{"compound": "MnIrCl6", "space_group": "C2", "method": "rev-vdW-DF2", "magnetization M [Bohr magnetons per atom]": 0.5}
{"compound": "AlS3Si", "space_group": "P-31m", "method": "DFT-LDA", "heat of formation [eV per atom]": -0.9}
{"compound": "Ag3NaTe4Ti", "space_group": "P-43m", "system": "Mn substitutional on Ag, 1 in 12", "method": "AM05", "calculated maximum bandgap in the neighbourhood of the Fermi energy [eV]": 0.572, "calculated HOMO-LUMO energy gap ΔEHL [eV]": 0.162}
{"compound": "Pb3Se4Sn", "space_group": "C2/m", "method": "r²SCAN-L", "remark": "doubtful: it includes the strain energy of another functional's geometry", "heat of formation [eV per atom]": -0.4}